Calculated properties

Formula; Symmetry; System; Method; Surface formation energy [J/m^2]
CCrMo2N2; P-6m2, No. 187; (11-20) face, 5.6-Å-thick slab; r²SCAN; 2.7
LaRhSn; P-62m, No. 189; (10-10) face, 19.3-Å-thick slab; r²SCAN; 1.1